Computed values

[revPBE] O₅Ta₂ [I4/mmm, No. 139] (remark: doubtful: it includes the strain energy of another functional's geometry): total-energy difference E − E_Pmm2 = 29.16 meV per atom